Within r²SCAN+rVV10, ZrCp(NMe2)3 adsorbed on hydroxylated monoclinic ZrO2(-111), with 4.5 bridging OH per nm² (adsorbed without dissociation, 0.75/nm²) (remark: partly dissociated, with a bond stretched by over 18%; a bond of the surface opens) is found to have a slab deformation energy of 1.16 eV, an E(adsorbate in adsorbed geometry) − E(relaxed free adsorbate) of 3.46 eV, an E_int between the deformed adsorbate and surface of -6.45 eV and a nonlocal dispersion contribution to the adsorption energy of -1.05 eV.
Within r²SCAN+rVV10, RuO4 on the fluorinated (111) surface of bixbyite In2O3 carrying 3.4 bridging F atoms per nm² (adsorbed without dissociation, 0.56/nm²) is found to have a slab deformation energy of 0.07 eV, an E(adsorbate in adsorbed geometry) − E(relaxed free adsorbate) of 0.26 eV, an E_int between the deformed adsorbate and surface of -1.36 eV, a nonlocal dispersion contribution to the adsorption energy of -0.37 eV, an adsorption-induced change in zero-point energy of 0.02 eV and a highest harmonic ν̃ of the adsorbate of 967 cm⁻¹.
SiHCl3 on clean Cu(100) (adsorbed without dissociation, 0.99/nm²) was studied in r²SCAN+rVV10 (remark: at best metastable, as a reacted form is lower in r2SCAN+rVV10), where its slab deformation energy equals 0.01 eV, its E(adsorbate in adsorbed geometry) − E(relaxed free adsorbate) equals 0.01 eV, its E_int between the deformed adsorbate and surface equals -0.62 eV, its nonlocal dispersion contribution to the adsorption energy equals -0.36 eV, its adsorption-induced change in zero-point energy equals -0.01 eV and its highest harmonic ν̃ of the adsorbate equals 1990 cm⁻¹.
Within r²SCAN+rVV10, CO2 adsorbed on hydroxylated monoclinic HfO2(001), with 7.6 bridging OH per nm² (coverage 0.95 per nm², intact) (remark: a bond of the surface opens) is found to have a slab deformation energy of 4.88 eV, an E(adsorbate in adsorbed geometry) − E(relaxed free adsorbate) of 4.09 eV, an E_int between the deformed adsorbate and surface of -9.70 eV, a nonlocal dispersion contribution to the adsorption energy of -0.23 eV, an adsorption-induced change in zero-point energy of 0.07 eV and a highest harmonic ν̃ of the adsorbate of 1803 cm⁻¹.